1. hexagonal Hf4InC2Sb in P-6m2, No. 187, (11-20) face, 8.3 Å thick film: HSEsol (remark: doubtful) N(E) within ~0.2 eV of EF 0.392 states/eV per atom
2. cubic W in Pm-3n, No. 223, (110) face, 11.6 Å thick film: PBEsol N(E) within ~0.2 eV of EF 0.828 states/eV per atom
3. monoclinic Ag5Cu in Cm, No. 8, (010) face, 4.2 Å thick film: r2SCAN (remark: doubtful) N(E) within ~0.2 eV of EF 0.227 states/eV per atom
4. hexagonal FeIrGa in P-62m, No. 189, (10-10) face, 16.4 Å thick film: r2SCAN N(E) within ~0.2 eV of EF 0.477 states/eV per atom, electron spin polarization in an energy window around EF -29.28 %, maximum site-projected spin moment 3.301 μ_B
5. tetragonal ScPd7Ge2 in I4/mmm, No. 139, (100) face, 6.0 Å thick film: r2SCAN N(E) within ~0.2 eV of EF 0.381 states/eV per atom
6. hexagonal Y2SnC in P63/mmc, No. 194, (11-20) face, 3.6 Å thick film: PBEsol (remark: doubtful) N(E) within ~0.2 eV of EF 0.164 states/eV per atom
7. BaSr2In3 in P4/mmm, (110) surface, 8.6 Å film: v2-sregTM N(E) within ~0.2 eV of EF 0.910 states/eV per atom
8. Ni4CuSe8 in F-43m, (001) surface, 9.9 Å film: HSE06 N(E) within ~0.2 eV of EF 0.333 states/eV per atom
9. Ru2CoNi in P-6m2, (11-20) surface, 6.5 Å film: r2SCAN N(E) within ~0.2 eV of EF 1.161 states/eV per atom, electron spin polarization in an energy window around EF -11.16 %, maximum site-projected spin moment 1.979 μ_B
10. SmNi2Sb2 in P4/nmm: HSE06 (remark: not the ground state) N(E) within ~0.2 eV of EF 0.421 states/eV per atom, electron spin polarization in an energy window around EF 13.20 %, maximum site-projected spin moment 5.825 μ_B
11. orthorhombic La2SeSTe4 in Amm2, No. 38, 2D sheet, 1 layer thick: r2SCAN+D3(BJ) N(E) within ~0.2 eV of EF 0.161 states/eV per atom
12. monoclinic CsBiN in C2/m, No. 12, (010) face, 8.1 Å thick film: r2SCAN+SOC N(E) within ~0.2 eV of EF 0.737 states/eV per atom